Computed values

Within GGA-PBEsol, Se2Th (Pnma, no. 62) is found to have an average fractional linewidth Γ/ω at room temperature from the phonon BTE with PBEsol force constants of 2.2 %, a κ_L along the lowest-κ_L direction (PBEsol, 300 K) of 1.36 W/m·K, a PBEsol ratio of κ_ph along the most conductive direction to κ_ph along the least conductive at room temperature of 1.4, a κ_L in the highest-conductivity direction (BTE, PBEsol, 300 K) of 1.85 W/m·K, a phonon mean free path at 50% cumulative lattice thermal conductivity at room temperature (BTE, PBEsol) of 17.5 nm and a directionally averaged isotopically pure lattice thermal conductivity κ_lat at room temperature from the Boltzmann transport equation with the PBEsol functional of 1.60 W/m·K.
Within GGA-PBEsol, chalcopyrite CdGeP2 is found to have an average fractional linewidth Γ/ω at room temperature from the phonon BTE with PBEsol force constants of 0.7 %, a PBEsol Boltzmann-transport lattice thermal conductivity κ_l along the lowest-κ direction at room temperature of 12.89 W/m·K, a ratio of κ_ph in the most conductive direction to that in the least conductive (300 K, Boltzmann equation, PBEsol) of 1.06, a κ_L in the highest-conductivity direction (BTE, PBEsol, 300 K) of 13.66 W/m·K, a phonon mean free path at 50% cumulative lattice thermal conductivity at room temperature (BTE, PBEsol) of 293.8 nm and a directionally averaged isotopically pure lattice thermal conductivity κ_lat at room temperature from the Boltzmann transport equation with the PBEsol functional of 13.93 W/m·K.